Computed values

## Sc2TcAl (Fm-3m), spin-orbit: if heavy
r2SCAN meta-GGA results
r2SCAN electron-phonon resistivity at 300 K in the lowest-resistivity direction, including any SOC correction: 14.91 uOhm cm
resistivity along the most resistive direction divided by that along the least resistive (r²SCAN, any spin-orbit correction included): 1.00
resistivity due to phonon scattering at 77 K, calculated with Ziman's formula: 1.94 uOhm cm
(1/ρ)(dρ/dT) of the phonon-limited resistivity at 300 K in r2SCAN with any SOC correction: 0.379 % per K
r2SCAN Drude scattering time τ of electrons at 300 K, including any SOC correction: 14.5 fs
Drude plasma energy at the r2SCAN level, with any correction for the spin-orbit interaction: 4.75 eV

## Zr5Si3B (P63/mcm), spin-orbit: if heavy
r2SCAN meta-GGA results
r2SCAN electron-phonon resistivity at 300 K in the lowest-resistivity direction, including any SOC correction: 59.43 uOhm cm
resistivity along the most resistive direction divided by that along the least resistive (r²SCAN, any spin-orbit correction included): 3.15
r2SCAN Ziman electron-phonon resistivity at 77 K, SOC-corrected where applicable: 16.62 uOhm cm
(1/ρ)(dρ/dT) of the phonon-limited resistivity at 300 K in r2SCAN with any SOC correction: 0.374 % per K
r2SCAN Drude scattering time τ of electrons at 300 K, including any SOC correction: 6.2 fs
Drude plasma energy at the r2SCAN level, with any correction for the spin-orbit interaction: 2.70 eV

## Mg3B5C (P-62m)
r2SCAN meta-GGA results
r2SCAN electron-phonon resistivity at 300 K in the lowest-resistivity direction, including any SOC correction: 4.47 uOhm cm

## MgScZr2N4 (P4/mmm), spin-orbit: if heavy
r2SCAN meta-GGA results
r2SCAN electron-phonon resistivity at 300 K in the lowest-resistivity direction, including any SOC correction: 14.33 uOhm cm
resistivity along the most resistive direction divided by that along the least resistive (r²SCAN, any spin-orbit correction included): 1.14
r2SCAN Ziman electron-phonon resistivity at 77 K, SOC-corrected where applicable: 0.85 uOhm cm
relative temperature coefficient of the electron-phonon resistivity, d(ln ρ)/dT, at 300 K: 0.491 % per K
r2SCAN Drude scattering time τ of electrons at 300 K, including any SOC correction: 12.6 fs
Drude plasma energy at the r2SCAN level, with any correction for the spin-orbit interaction: 4.99 eV

## V2BS (P63/mmc), spin-orbit: if heavy
r2SCAN meta-GGA results
r2SCAN electron-phonon resistivity at 300 K in the lowest-resistivity direction, including any SOC correction: 17.46 uOhm cm
resistivity along the most resistive direction divided by that along the least resistive (r²SCAN, any spin-orbit correction included): 1.44
r2SCAN Ziman electron-phonon resistivity at 77 K, SOC-corrected where applicable: 1.54 uOhm cm
(1/ρ)(dρ/dT) of the phonon-limited resistivity at 300 K in r2SCAN with any SOC correction: 0.430 % per K
r2SCAN Drude scattering time τ of electrons at 300 K, including any SOC correction: 12.3 fs
Drude plasma energy at the r2SCAN level, with any correction for the spin-orbit interaction: 4.26 eV

## NbSiAs (P4/nmm), spin-orbit: if heavy
r2SCAN meta-GGA results
r2SCAN electron-phonon resistivity at 300 K in the lowest-resistivity direction, including any SOC correction: 37.27 uOhm cm
resistivity along the most resistive direction divided by that along the least resistive (r²SCAN, any spin-orbit correction included): 1.38
r2SCAN Ziman electron-phonon resistivity at 77 K, SOC-corrected where applicable: 5.26 uOhm cm
(1/ρ)(dρ/dT) of the phonon-limited resistivity at 300 K in r2SCAN with any SOC correction: 0.381 % per K
r2SCAN Drude scattering time τ of electrons at 300 K, including any SOC correction: 26.1 fs
Drude plasma energy at the r2SCAN level, with any correction for the spin-orbit interaction: 2.14 eV

## Cr3TcB8 (Pm), spin-orbit: if heavy
r2SCAN meta-GGA results
r2SCAN electron-phonon resistivity at 300 K in the lowest-resistivity direction, including any SOC correction: 10.71 uOhm cm
resistivity along the most resistive direction divided by that along the least resistive (r²SCAN, any spin-orbit correction included): 1.62
r2SCAN Ziman electron-phonon resistivity at 77 K, SOC-corrected where applicable: 0.75 uOhm cm
(1/ρ)(dρ/dT) of the phonon-limited resistivity at 300 K in r2SCAN with any SOC correction: 0.457 % per K
r2SCAN Drude scattering time τ of electrons at 300 K, including any SOC correction: 16.9 fs
Drude plasma energy at the r2SCAN level, with any correction for the spin-orbit interaction: 4.49 eV

## YNbB4 (Pbam)
r2SCAN meta-GGA results
r2SCAN electron-phonon resistivity at 300 K in the lowest-resistivity direction, including any SOC correction: 29.75 uOhm cm

## Sc2Mo7C9 (P-6m2), spin-orbit: if heavy
r2SCAN meta-GGA results
r2SCAN electron-phonon resistivity at 300 K in the lowest-resistivity direction, including any SOC correction: 32.86 uOhm cm
resistivity along the most resistive direction divided by that along the least resistive (r²SCAN, any spin-orbit correction included): 6.44
r2SCAN Ziman electron-phonon resistivity at 77 K, SOC-corrected where applicable: 2.64 uOhm cm
relative temperature coefficient of the electron-phonon resistivity, d(ln ρ)/dT, at 300 K: 0.497 % per K
r2SCAN Drude scattering time τ of electrons at 300 K, including any SOC correction: 9.6 fs
Drude plasma energy at the r2SCAN level, with any correction for the spin-orbit interaction: 3.34 eV

## Sc2Nb2InC3 (P63/mmc), spin-orbit: if heavy
r2SCAN meta-GGA results
r2SCAN electron-phonon resistivity at 300 K in the lowest-resistivity direction, including any SOC correction: 17.02 uOhm cm
resistivity along the most resistive direction divided by that along the least resistive (r²SCAN, any spin-orbit correction included): 7.11
r2SCAN Ziman electron-phonon resistivity at 77 K, SOC-corrected where applicable: 3.37 uOhm cm
(1/ρ)(dρ/dT) of the phonon-limited resistivity at 300 K in r2SCAN with any SOC correction: 0.400 % per K
r2SCAN Drude scattering time τ of electrons at 300 K, including any SOC correction: 12.2 fs
Drude plasma energy at the r2SCAN level, with any correction for the spin-orbit interaction: 4.10 eV

## CaNiH3 (Pm-3m), spin-orbit: if heavy
r2SCAN meta-GGA results
r2SCAN electron-phonon resistivity at 300 K in the lowest-resistivity direction, including any SOC correction: 2.56 uOhm cm
resistivity along the most resistive direction divided by that along the least resistive (r²SCAN, any spin-orbit correction included): 1.00
r2SCAN Ziman electron-phonon resistivity at 77 K, SOC-corrected where applicable: 0.12 uOhm cm
relative temperature coefficient of the electron-phonon resistivity, d(ln ρ)/dT, at 300 K: 0.806 % per K
r2SCAN Drude scattering time τ of electrons at 300 K, including any SOC correction: 69.8 fs
Drude plasma energy at the r2SCAN level, with any correction for the spin-orbit interaction: 5.23 eV

## CoNiBe2 (Fm-3m), spin-orbit: if heavy
r2SCAN meta-GGA results
r2SCAN electron-phonon resistivity at 300 K in the lowest-resistivity direction, including any SOC correction: 3.37 uOhm cm
resistivity along the most resistive direction divided by that along the least resistive (r²SCAN, any spin-orbit correction included): 1.00
r2SCAN Ziman electron-phonon resistivity at 77 K, SOC-corrected where applicable: 0.25 uOhm cm
(1/ρ)(dρ/dT) of the phonon-limited resistivity at 300 K in r2SCAN with any SOC correction: 0.446 % per K
r2SCAN Drude scattering time τ of electrons at 300 K, including any SOC correction: 39.5 fs
Drude plasma energy at the r2SCAN level, with any correction for the spin-orbit interaction: 6.06 eV

## ScZrPd6 (P63/mmc)
r2SCAN meta-GGA results
r2SCAN electron-phonon resistivity at 300 K in the lowest-resistivity direction, including any SOC correction: 5.55 uOhm cm

## ZrPd2Be3 (P6/mmm), spin-orbit: if heavy
r2SCAN meta-GGA results
r2SCAN electron-phonon resistivity at 300 K in the lowest-resistivity direction, including any SOC correction: 19.68 uOhm cm
resistivity along the most resistive direction divided by that along the least resistive (r²SCAN, any spin-orbit correction included): 4.16
resistivity due to phonon scattering at 77 K, calculated with Ziman's formula: 5.63 uOhm cm
(1/ρ)(dρ/dT) of the phonon-limited resistivity at 300 K in r2SCAN with any SOC correction: 0.379 % per K
r2SCAN Drude scattering time τ of electrons at 300 K, including any SOC correction: 4.7 fs
Drude plasma energy at the r2SCAN level, with any correction for the spin-orbit interaction: 5.11 eV

## Sc3SiB5 (Amm2)
r2SCAN meta-GGA results
r2SCAN electron-phonon resistivity at 300 K in the lowest-resistivity direction, including any SOC correction: 9.73 uOhm cm

## Sc2ZrN3 (Immm), spin-orbit: if heavy
r2SCAN meta-GGA results
r2SCAN electron-phonon resistivity at 300 K in the lowest-resistivity direction, including any SOC correction: 10.44 uOhm cm
resistivity along the most resistive direction divided by that along the least resistive (r²SCAN, any spin-orbit correction included): 1.13
resistivity due to phonon scattering at 77 K, calculated with Ziman's formula: 0.42 uOhm cm
(1/ρ)(dρ/dT) of the phonon-limited resistivity at 300 K in r2SCAN with any SOC correction: 0.514 % per K
r2SCAN Drude scattering time τ of electrons at 300 K, including any SOC correction: 13.8 fs
Drude plasma energy at the r2SCAN level, with any correction for the spin-orbit interaction: 5.62 eV

## CoNi2Ga2Ge (Amm2), spin-orbit: if heavy
r2SCAN meta-GGA results
r2SCAN electron-phonon resistivity at 300 K in the lowest-resistivity direction, including any SOC correction: 2.64 uOhm cm
resistivity along the most resistive direction divided by that along the least resistive (r²SCAN, any spin-orbit correction included): 14.48
r2SCAN Ziman electron-phonon resistivity at 77 K, SOC-corrected where applicable: 0.97 uOhm cm
(1/ρ)(dρ/dT) of the phonon-limited resistivity at 300 K in r2SCAN with any SOC correction: 0.368 % per K
r2SCAN Drude scattering time τ of electrons at 300 K, including any SOC correction: 26.0 fs
Drude plasma energy at the r2SCAN level, with any correction for the spin-orbit interaction: 5.26 eV

## Pd6SiSe2 (P-62m), spin-orbit: if heavy
r2SCAN meta-GGA results
r2SCAN electron-phonon resistivity at 300 K in the lowest-resistivity direction, including any SOC correction: 82.64 uOhm cm
resistivity along the most resistive direction divided by that along the least resistive (r²SCAN, any spin-orbit correction included): 1.70
r2SCAN Ziman electron-phonon resistivity at 77 K, SOC-corrected where applicable: 25.86 uOhm cm
(1/ρ)(dρ/dT) of the phonon-limited resistivity at 300 K in r2SCAN with any SOC correction: 0.341 % per K
r2SCAN Drude scattering time τ of electrons at 300 K, including any SOC correction: 4.0 fs
Drude plasma energy at the r2SCAN level, with any correction for the spin-orbit interaction: 3.29 eV

## MgSc3Zr2N6 (C2/m), spin-orbit: if heavy
r2SCAN meta-GGA results
r2SCAN electron-phonon resistivity at 300 K in the lowest-resistivity direction, including any SOC correction: 15.36 uOhm cm
resistivity along the most resistive direction divided by that along the least resistive (r²SCAN, any spin-orbit correction included): 1.12
r2SCAN Ziman electron-phonon resistivity at 77 K, SOC-corrected where applicable: 0.62 uOhm cm
relative temperature coefficient of the electron-phonon resistivity, d(ln ρ)/dT, at 300 K: 0.517 % per K
r2SCAN Drude scattering time τ of electrons at 300 K, including any SOC correction: 17.8 fs
Drude plasma energy at the r2SCAN level, with any correction for the spin-orbit interaction: 4.08 eV

## beta1-Ni3Si, spin-orbit: if heavy
r2SCAN meta-GGA results
r2SCAN electron-phonon resistivity at 300 K in the lowest-resistivity direction, including any SOC correction: 36.36 uOhm cm
resistivity along the most resistive direction divided by that along the least resistive (r²SCAN, any spin-orbit correction included): 1.00
r2SCAN Ziman electron-phonon resistivity at 77 K, SOC-corrected where applicable: 5.07 uOhm cm
(1/ρ)(dρ/dT) of the phonon-limited resistivity at 300 K in r2SCAN with any SOC correction: 0.375 % per K
τ_Drude(300 K): 34.7 fs
Drude plasma frequency calculated with r2SCAN: 1.97 eV

## Ti3AlN (Cmcm), spin-orbit: if heavy
r2SCAN meta-GGA results
r2SCAN electron-phonon resistivity at 300 K in the lowest-resistivity direction, including any SOC correction: 14.68 uOhm cm
resistivity along the most resistive direction divided by that along the least resistive (r²SCAN, any spin-orbit correction included): 6.64
resistivity due to phonon scattering at 77 K, calculated with Ziman's formula: 2.46 uOhm cm
(1/ρ)(dρ/dT) of the phonon-limited resistivity at 300 K in r2SCAN with any SOC correction: 0.420 % per K
r2SCAN Drude scattering time τ of electrons at 300 K, including any SOC correction: 13.0 fs
Drude plasma energy at the r2SCAN level, with any correction for the spin-orbit interaction: 3.53 eV

## V3CrCoB4 (Cm), spin-orbit: if heavy
r2SCAN meta-GGA results
r2SCAN electron-phonon resistivity at 300 K in the lowest-resistivity direction, including any SOC correction: 24.85 uOhm cm
resistivity along the most resistive direction divided by that along the least resistive (r²SCAN, any spin-orbit correction included): 1.46
r2SCAN Ziman electron-phonon resistivity at 77 K, SOC-corrected where applicable: 1.96 uOhm cm
relative temperature coefficient of the electron-phonon resistivity, d(ln ρ)/dT, at 300 K: 0.448 % per K
r2SCAN Drude scattering time τ of electrons at 300 K, including any SOC correction: 17.5 fs
Drude plasma energy at the r2SCAN level, with any correction for the spin-orbit interaction: 3.09 eV

## CrB-type CaSi, spin-orbit: if heavy
r2SCAN meta-GGA results
r2SCAN electron-phonon resistivity at 300 K in the lowest-resistivity direction, including any SOC correction: 23.79 uOhm cm
resistivity along the most resistive direction divided by that along the least resistive (r²SCAN, any spin-orbit correction included): 2.89
r2SCAN Ziman electron-phonon resistivity at 77 K, SOC-corrected where applicable: 3.76 uOhm cm
(1/ρ)(dρ/dT) of the phonon-limited resistivity at 300 K in r2SCAN with any SOC correction: 0.392 % per K
r2SCAN Drude scattering time τ of electrons at 300 K, including any SOC correction: 18.1 fs
Drude plasma energy at the r2SCAN level, with any correction for the spin-orbit interaction: 2.70 eV

## ScBeSi (I41md)
r2SCAN meta-GGA results
r2SCAN electron-phonon resistivity at 300 K in the lowest-resistivity direction, including any SOC correction: 15.60 uOhm cm